Calculated properties

compound, system, functional, result
gaseous WSCl4⁻, "doublet, anion of: tetrachlorosulfidotungsten", ωB97X-D3(BJ), W-S distance 2.093 Å; W-Cl distance (center to ligand) 2.343 Å; smallest Cl-W-Cl angle 85 degrees; largest Cl-W-Cl angle 147 degrees; smallest Cl-W-S angle 106 degrees; largest Cl-W-S angle 107 degrees
gaseous WSF3⁻, "singlet, anion of: trifluorosulfidotungsten", ωB97X-D3(BJ), W-S distance 2.144 Å; shortest W-F distance (center to ligand) 1.875 Å; longest W-F distance (center to ligand) 1.947 Å; smallest F-W-F angle 84 degrees; largest F-W-F angle 154 degrees; smallest F-W-S angle 100 degrees